Computed values

We ran r2SCAN on HSE06 geometries on Mg on Al's site next to Zn on Al's site in alpha-Al2O3 in R-3c (charge -1, spin 1/2, about C1 symmetry, nucleus: O with 3 Al at 1.83 to 1.94 Å and 1 Zn at 1.92 Å, 3.92 Å from the atom with the most spin) (remark: HSE06, which gave the structure, may spread the hole too far; in a test radical the isotropic part was over 25% off the all-electron value) and found that its isotropic hyperfine interaction with the oxygen-17 nucleus is -22.6 MHz and its anisotropic part b of the ¹⁷O hyperfine interaction (A∥ = a_iso + 2b) is -15.9 MHz.

When the Y_Zr defect in monoclinic zirconium(IV) oxide in P2_1/c (charge +1, spin 1, about C1 symmetry, nucleus: O with 3 Zr at 2.07 to 2.14 Å, 5.01 Å from the atom with the most spin) is calculated with DD-PBE0 on HSE06 geometries (remark: a lower, rearranged state exists), the isotropic hyperfine interaction with the oxygen-17 nucleus is -2.14 MHz, the anisotropic part b of the ¹⁷O hyperfine interaction (A∥ = a_iso + 2b) is -2.42 MHz, the oxygen-17 quadrupole coupling constant (QCC) is 0.90 MHz and the integrated spin magnetization in the atom's Voronoi volume is 0.028 electrons.

We ran HSE on the Na_Mg–Na_Mg pair in magnesium monoxide (charge 0, spin 1, about D2h symmetry, nucleus: O with 5 Mg at 2.04 to 2.12 Å and 1 Na at 2.19 Å, 3.15 Å from the atom with the most spin, mean of 4 alike) (remark: HSE06, which gave the structure, may spread the hole too far) and found that its isotropic hyperfine interaction with the oxygen-17 nucleus is -1.34 MHz, its anisotropic part b of the ¹⁷O hyperfine interaction (A∥ = a_iso + 2b) is -2.06 MHz, its oxygen-17 quadrupole coupling constant (QCC) is 0.94 MHz, its asymmetry parameter of the electric-field-gradient (EFG) tensor is 0.10, its integrated spin magnetization in the atom's Voronoi volume is 0.033 electrons and its spin-up minus spin-down s occupation in the atom's PAW sphere is 0.001 electrons.

When the Mg_Hf–Sn_Hf pair in monoclinic hafnium(IV) oxide in P2_1/c (charge -1, spin 1/2, about C1 symmetry, nucleus: O with 2 Hf at 1.97 to 2.06 Å and 1 Mg at 2.01 Å, 2.77 Å from the atom with the most spin) is calculated with PBEsol on HSE06 geometries (remark: this charge is never the stable one), the isotropic hyperfine interaction with the oxygen-17 nucleus is -4.34 MHz, the anisotropic part b of the ¹⁷O hyperfine interaction (A∥ = a_iso + 2b) is -7.80 MHz, the oxygen-17 quadrupole coupling constant (QCC) is 1.10 MHz and the integrated spin magnetization in the atom's Voronoi volume is 0.050 electrons.

We ran r2SCAN on HSE06 geometries on Mo on Zn's site in wurtzite ZnO in P63mc (charge +3, spin 1/2, about Cs symmetry, nucleus: O with 4 Zn at 1.94 to 1.98 Å, 4.02 Å from the atom with the most spin, mean of 2 alike) (remark: in a test radical the isotropic part was over 25% off the all-electron value) and found that its isotropic hyperfine interaction with the oxygen-17 nucleus is -3.17 MHz and its anisotropic part b of the ¹⁷O hyperfine interaction (A∥ = a_iso + 2b) is -0.57 MHz.

We ran HSE on the Cr_Hf defect in hafnium zirconate in Pc (polar orthorhombic phase, Hf and Zr in alternate (001) planes, charge 0, spin 1, about C1 symmetry, nucleus: O with 1 Cr at 1.96 Å, 1 Hf at 2.03 Å and 1 Zr at 2.15 Å, 1.96 Å from the atom with the most spin) and found that its isotropic hyperfine interaction with the oxygen-17 nucleus is 2.39 MHz, its anisotropic part b of the ¹⁷O hyperfine interaction (A∥ = a_iso + 2b) is 2.67 MHz, its oxygen-17 quadrupole coupling constant (QCC) is -3.32 MHz, its asymmetry parameter of the electric-field-gradient (EFG) tensor is 0.79, its integrated spin magnetization in the atom's Voronoi volume is 0.012 electrons and its spin-up minus spin-down s occupation in the atom's PAW sphere is -0.001 electrons.

When the S_O–V_O pair in low quartz (silicon(IV) oxide) (charge +1, spin 1/2, about C1 symmetry, nucleus: O with 2 Si at 1.61 to 1.62 Å, 3.19 Å from the atom with the most spin) is calculated with HSE (remark: this charge is never the stable one), the isotropic hyperfine interaction with the oxygen-17 nucleus is -13.1 MHz, the anisotropic part b of the ¹⁷O hyperfine interaction (A∥ = a_iso + 2b) is -1.77 MHz, the oxygen-17 quadrupole coupling constant (QCC) is -5.44 MHz, the asymmetry parameter of the electric-field-gradient (EFG) tensor is 0.23, the integrated spin magnetization in the atom's Voronoi volume is 0.026 electrons and the spin-up minus spin-down s occupation in the atom's PAW sphere is 0.002 electrons.

We ran DD-PBE0 on HSE06 geometries on Al on Si's site next to P on Si's site in HfSiO4 in I41/amd (charge +1, spin 1/2, about Cs symmetry, nucleus: O with 1 Al at 1.81 Å and 2 Hf at 2.20 to 2.33 Å, with the most spin) and found that its isotropic hyperfine interaction with the oxygen-17 nucleus is -49.3 MHz, its anisotropic part b of the ¹⁷O hyperfine interaction (A∥ = a_iso + 2b) is -128 MHz, its oxygen-17 quadrupole coupling constant (QCC) is -14.8 MHz and its integrated spin magnetization in the atom's Voronoi volume is 0.861 electrons.